DFT results

Calculations on a Ga atom (bonded to 4 O; 3.85 Å from the defect) at an O vacancy (charge +2; the missing O was bonded to 4 Zn; nearest metals Zn at 2.4 Å, Zn at 2.8 Å, Zn at 3.0 Å, Zn at 3.1 Å and Ga at 3.6 Å) in amorphous In-Ga-Zn oxide (In:Ga:Zn = 1:3:6) with r2SCAN meta-GGA (remark: not checked against measurements; a learned potential made the glass; includes a lasting rearrangement of the glass; without the cell's charged background, about 0.2 eV higher per unit of positive charge; with the core hole its sign may differ) yield an initial-state Ga 1s binding energy relative to the average for gallium in the defect-free film of 0.29 eV and a Ga 1s binding energy shift without final-state effects, relative to the same atom in the absence of the defect of 0.02 eV.

Calculations on a Ga atom (bonded to 4 O; 2.43 Å from the defect) at interstitial H (charge -1; as a hydroxyl; nearest metals Ga at 2.4 Å, Ga at 2.6 Å, Ga at 3.0 Å, Ga at 3.4 Å and Ga at 3.4 Å) in amorphous Ga2O3 with r2SCAN meta-GGA (remark: not checked against measurements; a learned potential made the glass; metals trap two of the electrons; includes a lasting rearrangement of the glass; without the cell's charged background, about 0.2 eV higher per unit of positive charge; with the core hole its sign may differ) yield an initial-state Ga 1s binding energy relative to the average for gallium in the defect-free film of 0.35 eV and a Ga 1s binding energy shift without final-state effects, relative to the same atom in the absence of the defect of -0.08 eV.

With r2SCAN meta-GGA, we obtain for a Ga atom (bonded to 4 O; 3.23 Å from the defect) at an O vacancy holding one H (charge +1; as H on metal; the missing O was bonded to 2 In and 2 Ga; nearest metals Ga at 1.9 Å, In at 2.1 Å, In at 2.3 Å, Ga at 2.5 Å and Ga at 3.7 Å) in amorphous indium-gallium oxide (1:2 In:Ga) (remark: not checked against measurements; a learned potential made the glass; the structure isn't a minimum in HSE06; without the cell's charged background, about 0.2 eV higher per unit of positive charge; with the core hole its sign may differ) an initial-state Ga 1s binding energy relative to the average for gallium in the defect-free film of 0.38 eV and a Ga 1s binding energy shift without final-state effects, relative to the same atom in the absence of the defect of -0.02 eV.

With r2SCAN meta-GGA, we obtain for a Ga atom (bonded to 4 O; to 5 O without the defect; 2.37 Å from the defect) at an O vacancy holding two H (charge +2; as one H on metal and a hydroxyl; the missing O was bonded to 3 In and 1 Ga; nearest metals In at 2.0 Å, In at 2.2 Å, Ga at 2.4 Å, In at 2.8 Å and In at 3.8 Å) in amorphous indium-gallium oxide (1:1 In:Ga) (remark: not checked against measurements; a learned potential made the glass; without the cell's charged background, about 0.2 eV higher per unit of positive charge; with the core hole its sign may differ) an initial-state Ga 1s binding energy relative to the average for gallium in the defect-free film of 0.43 eV and a Ga 1s binding energy shift without final-state effects, relative to the same atom in the absence of the defect of 0.39 eV.

Calculations on a Ga atom (neighbours O at 1.87, 1.87 and 1.95 Å; H at 1.56 Å; nearest metal Ga at 3.03 Å; 1.56 Å from the defect) at an O vacancy holding one H (charge +1; as H on metal; the missing O was bonded to 2 Ga and 1 Zn; nearest metals Ga at 1.8 Å, Ga at 2.2 Å, Zn at 2.4 Å, Ga at 2.9 Å and Ga at 3.1 Å) in amorphous gallium-zinc oxide (5:1 Ga:Zn) with r2SCAN meta-GGA (remark: not checked against measurements; a learned potential made the glass; without the cell's charged background, about 0.2 eV higher per unit of positive charge; with the core hole its sign may differ) yield an initial-state Ga 1s binding energy relative to the average for gallium in the defect-free film of 0.52 eV and a Ga 1s binding energy shift without final-state effects, relative to the same atom in the absence of the defect of 0.13 eV.

With r2SCAN meta-GGA, we obtain for a Ga atom (bonded to 4 O; 3.00 Å from the defect) at an O vacancy (charge +2; the missing O was bonded to 2 Ga and 1 Zn; nearest metals Ga at 3.0 Å, Zn at 3.0 Å, Ga at 3.0 Å, Ga at 3.0 Å and Ga at 3.7 Å) in amorphous gallium-zinc oxide (1:1 Ga:Zn) (remark: not checked against measurements; a learned potential made the glass; includes a lasting rearrangement of the glass; without the cell's charged background, about 0.2 eV higher per unit of positive charge; with the core hole its sign may differ) an initial-state Ga 1s binding energy relative to the average for gallium in the defect-free film of 0.23 eV and a Ga 1s binding energy shift without final-state effects, relative to the same atom in the absence of the defect of 0.11 eV.

Calculations on a Ga atom (bonded to 4 O; to 5 O without the defect; 2.45 Å from the defect) at an O vacancy (charge +2; the missing O was bonded to 3 Ga and 1 Zn; nearest metals Ga at 2.4 Å, Ga at 2.4 Å, Ga at 2.5 Å, Zn at 2.7 Å and Zn at 3.0 Å) in amorphous gallium-zinc oxide (2:1 Ga:Zn) with r2SCAN meta-GGA (remark: not checked against measurements; a learned potential made the glass; includes a lasting rearrangement of the glass; without the cell's charged background, about 0.2 eV higher per unit of positive charge; with the core hole its sign may differ) yield an initial-state Ga 1s binding energy relative to the average for gallium in the defect-free film of 0.40 eV and a Ga 1s binding energy shift without final-state effects, relative to the same atom in the absence of the defect of 0.21 eV.

With r2SCAN meta-GGA, we obtain for a Ga atom (neighbours O at 1.83, 1.86 and 1.91 Å; H at 1.53 Å; nearest metal In at 3.01 Å; 1.53 Å from the defect) at an O vacancy holding two H (charge 0; as two H on metals; the missing O was bonded to 2 In and 2 Ga; nearest metals In at 1.9 Å, Ga at 2.1 Å, In at 2.1 Å, Ga at 2.9 Å and Ga at 3.4 Å) in amorphous indium-gallium oxide (2:1 In:Ga) (remark: not checked against measurements; a learned potential made the glass; includes a lasting rearrangement of the glass; with the core hole its sign may differ) an initial-state Ga 1s binding energy relative to the average for gallium in the defect-free film of -0.22 eV and a Ga 1s binding energy shift without final-state effects, relative to the same atom in the absence of the defect of -0.18 eV.

With r2SCAN meta-GGA, we obtain for a Ga atom (bonded to 4 O; 3.53 Å from the defect) at interstitial H (charge +1; as a hydroxyl; nearest metals Ga at 2.5 Å, In at 2.7 Å, In at 3.0 Å, Zn at 3.0 Å and Ga at 3.1 Å) in amorphous In-Ga-Zn oxide (In:Ga:Zn = 1:2:1) (remark: not checked against measurements; a learned potential made the glass; without the cell's charged background, about 0.2 eV higher per unit of positive charge; with the core hole its sign may differ) an initial-state Ga 1s binding energy relative to the average for gallium in the defect-free film of -0.19 eV and a Ga 1s binding energy shift without final-state effects, relative to the same atom in the absence of the defect of 0.10 eV.

Calculations on a Ga atom (bonded to 4 O; 3.80 Å from the defect) at an O vacancy holding one H (charge +1; as H on metal; the missing O was bonded to 2 Ga and 1 Zn; nearest metals Ga at 1.8 Å, Zn at 2.0 Å, Ga at 2.8 Å, Zn at 3.3 Å and Ga at 3.5 Å) in amorphous 1:3:2 indium-gallium-zinc oxide with r2SCAN meta-GGA (remark: not checked against measurements; a learned potential made the glass; includes a lasting rearrangement of the glass; without the cell's charged background, about 0.2 eV higher per unit of positive charge; with the core hole its sign may differ) yield an initial-state Ga 1s binding energy relative to the average for gallium in the defect-free film of 0.06 eV and a Ga 1s binding energy shift without final-state effects, relative to the same atom in the absence of the defect of -0.02 eV.

Calculations on a Ga atom (bonded to 5 O; 2.70 Å from the defect) at interstitial H (charge +1; as a hydroxyl; nearest metals Ga at 2.3 Å, Ga at 2.5 Å, Ga at 2.5 Å, Ga at 2.7 Å and Ga at 3.2 Å) in amorphous indium-gallium oxide (1:5 In:Ga) with r2SCAN meta-GGA (remark: not checked against measurements; a learned potential made the glass; without the cell's charged background, about 0.2 eV higher per unit of positive charge; with the core hole its sign may differ) yield an initial-state Ga 1s binding energy relative to the average for gallium in the defect-free film of 0.01 eV and a Ga 1s binding energy shift without final-state effects, relative to the same atom in the absence of the defect of 0.06 eV.

Calculations on a Ga atom (bonded to 4 O; 3.04 Å from the defect) at an O vacancy holding one H (charge -1; as H on metal; the missing O was bonded to 4 Zn; nearest metals Zn at 1.6 Å, Zn at 1.8 Å, Zn at 1.8 Å, Zn at 2.5 Å and Zn at 3.4 Å) in amorphous gallium-zinc oxide (1:5 Ga:Zn) with r2SCAN meta-GGA (remark: not checked against measurements; a learned potential made the glass; metals trap two of the electrons, and in HSE06 such forms are almost never as stable as charge +1; without the cell's charged background, about 0.2 eV higher per unit of positive charge; with the core hole its sign may differ) yield an initial-state Ga 1s binding energy relative to the average for gallium in the defect-free film of 0.09 eV and a Ga 1s binding energy shift without final-state effects, relative to the same atom in the absence of the defect of 0.01 eV.

With r2SCAN meta-GGA, we obtain for a Ga atom (bonded to 4 O; 3.28 Å from the defect) at an O vacancy (charge 0; the missing O was bonded to 4 In; nearest metals In at 1.7 Å, In at 2.1 Å, In at 2.1 Å, In at 2.3 Å and Ga at 3.3 Å) in amorphous 3:2:1 indium-gallium-zinc oxide (remark: not checked against measurements; a learned potential made the glass; with the core hole its sign may differ) an initial-state Ga 1s binding energy relative to the average for gallium in the defect-free film of 0.31 eV and a Ga 1s binding energy shift without final-state effects, relative to the same atom in the absence of the defect of 0.17 eV.

With r2SCAN meta-GGA, we obtain for a Ga atom (bonded to 4 O; 3.16 Å from the defect) at an O vacancy holding two H (charge +2; as one H on metal and a hydroxyl; the missing O was bonded to 1 In, 1 Ga and 2 Zn; nearest metals Zn at 1.9 Å, Zn at 2.0 Å, Ga at 2.2 Å, In at 2.4 Å and Ga at 3.5 Å) in amorphous 1:4:1 indium-gallium-zinc oxide (remark: not checked against measurements; a learned potential made the glass; the structure isn't a minimum in HSE06; without the cell's charged background, about 0.2 eV higher per unit of positive charge; with the core hole its sign may differ) an initial-state Ga 1s binding energy relative to the average for gallium in the defect-free film of -0.05 eV and a Ga 1s binding energy shift without final-state effects, relative to the same atom in the absence of the defect of -0.03 eV.

With r2SCAN meta-GGA, we obtain for a Ga atom (bonded to 4 O; 3.06 Å from the defect) at an O vacancy with one H 3.4 Å away (charge -1; as H on metal; the missing O was bonded to 2 Ga and 2 Zn; the metals nearest to the vacant site are Zn at 1.3 Å, Zn at 1.6 Å, Ga at 2.3 Å, In at 2.8 Å and Ga at 3.2 Å) in InGaZnO4 (amorphous, quench rate = 3 K/ps) (remark: not checked against measurements; a learned potential made the glass; it may ionize in a larger cell; metals trap two of the electrons, and in HSE06 such forms are almost never as stable as charge +1; without the cell's charged background, about 0.2 eV higher per unit of positive charge; with the core hole its sign may differ) an initial-state Ga 1s binding energy relative to the average for gallium in the defect-free film of 0.25 eV and a Ga 1s binding energy shift without final-state effects, relative to the same atom in the absence of the defect of -0.02 eV.

With r2SCAN meta-GGA, we obtain for a Ga atom (bonded to 4 O; 2.69 Å from the defect) at an O vacancy holding one H (charge -1; as H on metal; the missing O was bonded to 1 In, 1 Ga and 1 Zn; nearest metals Ga at 1.5 Å, Zn at 1.9 Å, In at 2.0 Å, Zn at 3.4 Å and Zn at 3.7 Å) in amorphous In-Ga-Zn oxide (In:Ga:Zn = 2:1:2) (remark: not checked against measurements; a learned potential made the glass; it may ionize in a larger cell; metals trap two of the electrons, and in HSE06 such forms are almost never as stable as charge +1; without the cell's charged background, about 0.2 eV higher per unit of positive charge; with the core hole its sign may differ) an initial-state Ga 1s binding energy relative to the average for gallium in the defect-free film of 0.26 eV and a Ga 1s binding energy shift without final-state effects, relative to the same atom in the absence of the defect of 0.20 eV.